{"formula": "an O vacancy with added H near the interface of Al2O3 on As-terminated In0.5Ga0.5As(001)", "case": "2.8 Å into the amorphous Al2O3 from interface 1, the upper As-terminated (001) face of In0.5Ga0.5As against Al2O3", "xc": "DFT-HSE06", "remark": "one site in one model; not checked against measurements", "H binding energy (positive if bound) relative to interstitial H 5.0 Å into amorphous Al2O3, Fermi level at the VBM of In0.5Ga0.5As [eV]": 1.03, "H binding energy (positive if bound) relative to interstitial H 5.0 Å into amorphous Al2O3, Fermi level at mid-gap of In0.5Ga0.5As [eV]": 0.51, "Eb,H (positive if bound) w.r.t. interstitial H 5.0 Å into amorphous Al2O3 at EF = EC(In0.5Ga0.5As) [eV]": -0.01}